formula & space group & theory & result \\
\hline
PdAg4Au3 & C2/m & DFT (r2SCAN) & occupation n_4d per Pd atom 9.5; band center ε_4d − E$_{F}$ of occupied Pd states -2.16 eV; occupation n_4d per Ag atom 9.9; band center ε_4d − E$_{F}$ of occupied Ag states -4.67 eV; occupation n_5d per Au atom 9.8; band center ε_5d − E$_{F}$ of occupied Au states -4.31 eV \\
Ba-La-Rh compound Ba$_{2}$LaRh & No. 160 & DFT (r2SCAN) & occupation n_5p per Ba atom 6.0; band center ε_5p − E$_{F}$ of occupied Ba states -14.30 eV; occupation n_5d per La atom 2.1; band center ε_5d − E$_{F}$ of occupied La states -1.78 eV; occupation n_4f per La atom 0.2; band center ε_4f − E$_{F}$ of occupied La states -2.11 eV \\
strontium vanadium oxide (SrV$_{6}$O$_{11}$) & No. 9 & r²SCAN+U & occupation n_3d per V atom 3.1; barycentre of the filled part of the V 3d band referenced to the valence band edge E$_{v}$ -3.09 eV; occupation n_2p per O atom 5.0; barycentre of the filled part of the O 2p band referenced to the valence band edge E$_{v}$ -4.59 eV \\
Y6ZnSe3S2 & C2/m & DFT (r2SCAN) & occupation n_4d per Y atom 2.2; occupation n_3d per Zn atom 9.9; band center ε_3d − E$_{F}$ of occupied Zn states -7.29 eV; occupation n_4p per Se atom 4.6; band center ε_4p − E$_{F}$ of occupied Se states -4.86 eV; occupation n_3p per S atom 4.7 \\
strontium indium germanide (Sr$_{3}$In$_{2}$Ge$_{2}$) & No. 71 & DFT (r2SCAN) & occupation n_5s per In atom 1.2; band center ε_5s − E$_{F}$ of occupied In states -6.00 eV; occupation n_5p per In atom 2.5; band center ε_5p − E$_{F}$ of occupied In states -2.51 eV; occupation n_4s per Ge atom 1.5; band center ε_4s − E$_{F}$ of occupied Ge states -8.20 eV \\
HoRh2Ge2 & I4/mmm & DFT (r2SCAN) & occupation n_5d per Ho atom 2.0; band center ε_5d − E$_{F}$ of occupied Ho states -2.97 eV; occupation n_4d per Rh atom 8.4; band center ε_4d − E$_{F}$ of occupied Rh states -3.19 eV; occupation n_4s per Ge atom 1.3; band center ε_4s − E$_{F}$ of occupied Ge states -9.79 eV \\
samarium copper arsenide (Sm$_{2}$Cu$_{3}$As$_{3}$) & No. 62 & DFT (r2SCAN) & occupation n_5d per Sm atom 2.2; occupation n_3d per Cu atom 9.7; band center ε_3d − E$_{F}$ of occupied Cu states -3.36 eV; occupation n_4s per As atom 1.6; band center ε_4s − E$_{F}$ of occupied As states -11.55 eV; occupation n_4p per As atom 4.0 \\
sodium strontium vanadium fluoride (NaSrVF$_{6}$) & No. 149 & r²SCAN+U & occupation n_3d per V atom 2.9; barycentre of the filled part of the V 3d band referenced to the valence band edge E$_{v}$ -2.35 eV; occupation n_2p per F atom 5.7; barycentre of the filled part of the F 2p band referenced to the valence band edge E$_{v}$ -4.56 eV \\
La-Pd-Ga compound La$_{2}$PdGa$_{12}$ & No. 125 & DFT (r2SCAN) & occupation n_5d per La atom 2.2; band center ε_5d − E$_{F}$ of occupied La states -2.75 eV; occupation n_4f per La atom 0.2; band center ε_4f − E$_{F}$ of occupied La states -1.61 eV; occupation n_4d per Pd atom 9.2; band center ε_4d − E$_{F}$ of occupied Pd states -4.19 eV \\
potassium indium zirconium bromide (KInZrBr$_{6}$) & No. 163 & r²SCAN+rVV10 & occupation n_3p per K atom 6.0; barycentre of the filled part of the K 3p band referenced to the valence band edge E$_{v}$ -12.97 eV; occupation n_5s per In atom 1.9; barycentre of the filled part of the In 5s band referenced to the valence band edge E$_{v}$ -2.03 eV; occupation n_5p per In atom 0.8; occupation n_4d per Zr atom 2.5 \\
Ni$_{2}$CoO$_{2}$(BO$_{3}$) ludwigite & - & r²SCAN+U & occupation n_3d per Ni atom 8.2; barycentre of the filled part of the Ni 3d band referenced to the valence band edge E$_{v}$ -2.96 eV; occupation n_3d per Co atom 7.1; barycentre of the filled part of the Co 3d band referenced to the valence band edge E$_{v}$ -2.82 eV; occupation n_2p per B atom 1.0; barycentre of the filled part of the B 2p band referenced to the valence band edge E$_{v}$ -6.07 eV \\
strontium americium vanadium oxide (SrAm$_{3}$V$_{4}$O$_{16}$) & No. 115 & DFT (r2SCAN) & occupation n_6d per Am atom 1.2; band center ε_6d − E$_{F}$ of occupied Am states -4.24 eV; occupation n_5f per Am atom 6.0; band center ε_5f − E$_{F}$ of occupied Am states -1.12 eV; occupation n_3d per V atom 2.9; band center ε_3d − E$_{F}$ of occupied V states -4.46 eV \\
antimony arsenide & No. 166 & r²SCAN+rVV10 & occupation n_5s per Sb atom 1.8; band center ε_5s − E$_{F}$ of occupied Sb states -9.60 eV; occupation n_5p per Sb atom 3.0; band center ε_5p − E$_{F}$ of occupied Sb states -3.94 eV; occupation n_4s per As atom 1.8; band center ε_4s − E$_{F}$ of occupied As states -11.13 eV \\
cesium rubidium tin antimonide (CsRbSn$_{2}$Sb$_{2}$) & No. 156 & r²SCAN+rVV10 & occupation n_5p per Cs atom 5.9; barycentre of the filled part of the Cs 5p band referenced to the valence band edge E$_{v}$ -10.08 eV; occupation n_4p per Rb atom 6.0; barycentre of the filled part of the Rb 4p band referenced to the valence band edge E$_{v}$ -12.46 eV; occupation n_5s per Sn atom 1.6; barycentre of the filled part of the Sn 5s band referenced to the valence band edge E$_{v}$ -6.96 eV \\
V-Ru compound V$_{5}$Ru$_{2}$ & No. 12 & DFT (r2SCAN) & occupation n_3d per V atom 3.9; band center ε_3d − E$_{F}$ of occupied V states -1.99 eV; occupation n_4d per Ru atom 7.3; band center ε_4d − E$_{F}$ of occupied Ru states -3.41 eV \\
TaO(AsO4) & P4/n & DFT (r2SCAN) & occupation n_2p per O atom 4.9; barycentre of the filled part of the O 2p band referenced to the valence band edge E$_{v}$ -2.39 eV \\
La-Zn-In compound La$_{8}$ZnIn$_{2}$ & No. 12 & DFT (r2SCAN) & occupation n_5s per In atom 1.1; band center ε_5s − E$_{F}$ of occupied In states -5.38 eV; occupation n_5p per In atom 2.1; band center ε_5p − E$_{F}$ of occupied In states -1.40 eV \\
La3PdSi3 & Imm2 & DFT (r2SCAN) & occupation n_5d per La atom 2.1; band center ε_5d − E$_{F}$ of occupied La states -2.07 eV; occupation n_4f per La atom 0.2; band center ε_4f − E$_{F}$ of occupied La states -1.60 eV; occupation n_4d per Pd atom 9.2; band center ε_4d − E$_{F}$ of occupied Pd states -3.64 eV \\
LaTaRh2Sb2 & Pmn21 & DFT (r2SCAN) & occupation n_4d per Rh atom 8.4; barycentre of the filled part of the Rh 4d band referenced to the valence band edge E$_{v}$ -2.90 eV; occupation n_5s per Sb atom 1.5; barycentre of the filled part of the Sb 5s band referenced to the valence band edge E$_{v}$ -9.91 eV; occupation n_5p per Sb atom 3.6; barycentre of the filled part of the Sb 5p band referenced to the valence band edge E$_{v}$ -3.24 eV \\
Ho-Pd-Ga compound Ho$_{3}$Pd$_{2}$Ga$_{9}$ & No. 71 & DFT (r2SCAN) & occupation n_5d per Ho atom 2.2; band center ε_5d − E$_{F}$ of occupied Ho states -3.11 eV; occupation n_4d per Pd atom 9.2; band center ε_4d − E$_{F}$ of occupied Pd states -4.00 eV; occupation n_4s per Ga atom 1.0; band center ε_4s − E$_{F}$ of occupied Ga states -7.54 eV \\
Ba3Mg8Zn3 & Immm & DFT (r2SCAN) & occupation n_5p per Ba atom 6.0; band center ε_5p − E$_{F}$ of occupied Ba states -14.06 eV; occupation n_3d per Zn atom 10; band center ε_3d − E$_{F}$ of occupied Zn states -7.23 eV \\
rubidium uranium niobium oxide (RbUNbO$_{6}$) & No. 74 & DFT (r2SCAN) & occupation n_4p per Rb atom 6.0; barycentre of the filled part of the Rb 4p band referenced to the valence band edge E$_{v}$ -9.50 eV; occupation n_6d per U atom 1.7; barycentre of the filled part of the U 6d band referenced to the valence band edge E$_{v}$ -3.28 eV; occupation n_5f per U atom 2.4; barycentre of the filled part of the U 5f band referenced to the valence band edge E$_{v}$ -2.00 eV \\
K4NaZn3F12 & Im-3m & DFT (r2SCAN) & occupation n_3p per K atom 6.0; band center ε_3p − E$_{F}$ of occupied K states -10.44 eV; occupation n_3d per Zn atom 9.8; band center ε_3d − E$_{F}$ of occupied Zn states -3.88 eV; occupation n_2p per F atom 5.8; band center ε_2p − E$_{F}$ of occupied F states -2.26 eV \\
nickel gold gallium oxide (NiAu$_{2}$GaO$_{4}$) & No. 164 & r²SCAN+U & occupation n_3d per Ni atom 8.1; band center ε_3d − E$_{F}$ of occupied Ni states -3.23 eV; occupation n_5d per Au atom 9.4; band center ε_5d − E$_{F}$ of occupied Au states -3.81 eV; occupation n_4s per Ga atom 0.5; band center ε_4s − E$_{F}$ of occupied Ga states -7.85 eV \\
SrFePu2N4 & Cmcm & DFT (r2SCAN) & occupation n_3d per Fe atom 6.2; band center ε_3d − E$_{F}$ of occupied Fe states -3.56 eV; occupation n_6d per Pu atom 1.8; band center ε_6d − E$_{F}$ of occupied Pu states -3.38 eV; occupation n_5f per Pu atom 5.0; band center ε_5f − E$_{F}$ of occupied Pu states -1.50 eV \\
C$_{3}$H$_{5}$N$_{9}$O$_{4}$ & No. 11 & r²SCAN+rVV10 & occupation n_2p per N atom 3.0; barycentre of the filled part of the N 2p band referenced to the valence band edge E$_{v}$ -5.60 eV \\
Ru-Ir-Pd compound RuIrPd & No. 156 & DFT (r2SCAN) & occupation n_4d per Ru atom 7.1; band center ε_4d − E$_{F}$ of occupied Ru states -3.38 eV; occupation n_5d per Ir atom 7.8; band center ε_5d − E$_{F}$ of occupied Ir states -3.66 eV; occupation n_4d per Pd atom 9.2; band center ε_4d − E$_{F}$ of occupied Pd states -2.84 eV \\
Ag2Mn2Fe(PO4)3 & C2 & r²SCAN+U & occupation n_3p per P atom 1.0; barycentre of the filled part of the P 3p band referenced to the valence band edge E$_{v}$ -6.67 eV; occupation n_2p per O atom 5.1; barycentre of the filled part of the O 2p band referenced to the valence band edge E$_{v}$ -4.51 eV \\
Rb2KSnF6 & R-3m & DFT (r2SCAN) & occupation n_5p per Sn atom 0.7; barycentre of the filled part of the Sn 5p band referenced to the valence band edge E$_{v}$ -5.60 eV; occupation n_2p per F atom 5.7; barycentre of the filled part of the F 2p band referenced to the valence band edge E$_{v}$ -4.52 eV \\
Rb2Ag2BaCl6 & C2/m & r²SCAN+rVV10 & occupation n_4p per Rb atom 6.0; barycentre of the filled part of the Rb 4p band referenced to the valence band edge E$_{v}$ -9.46 eV; occupation n_4d per Ag atom 9.9; barycentre of the filled part of the Ag 4d band referenced to the valence band edge E$_{v}$ -1.89 eV; occupation n_5p per Ba atom 6.0; barycentre of the filled part of the Ba 5p band referenced to the valence band edge E$_{v}$ -11.29 eV \\
C$_{30}$H$_{28}$CuN$_{8}$O$_{6}$S$_{2}$ & No. 2 & r²SCAN+rVV10 & occupation n_2p per N atom 3.2; barycentre of the filled part of the N 2p band referenced to the valence band edge E$_{v}$ -5.34 eV; occupation n_1s per H atom 0.7; barycentre of the filled part of the H 1s band referenced to the valence band edge E$_{v}$ -6.07 eV; occupation n_3p per S atom 4.3; barycentre of the filled part of the S 3p band referenced to the valence band edge E$_{v}$ -1.69 eV \\
K2CdSbH & P21/m & r²SCAN+rVV10 & occupation n_5p per Sb atom 4.7; barycentre of the filled part of the Sb 5p band referenced to the valence band edge E$_{v}$ -1.22 eV; occupation n_1s per H atom 1.6; barycentre of the filled part of the H 1s band referenced to the valence band edge E$_{v}$ -3.32 eV \\